First-principles data

r²SCAN+rVV10 predicts that wurtzite AlN co-doped with Ca (16.7% of cation sites) and Zr (16.7% of cation sites) ((0001) film, -3% epitaxial strain, one Al32Ca8Zr8N48 SQS supercell) has a V per cation of 23.60 Å³, a lattice parameter ratio c/a of 1.654, an average internal cell parameter u, in units of c of 0.3768 and a mean in-plane stress (tensile positive) of -8.8 GPa.
r²SCAN+rVV10 predicts that w-AlN:Sc with Sc at 25% of cation sites (unstressed, disorder represented by a single Al36Sc12N48 quasirandom cell) has a V per cation of 22.44 Å³, a lattice parameter ratio c/a of 1.552 and an average internal cell parameter u, in units of c of 0.3910.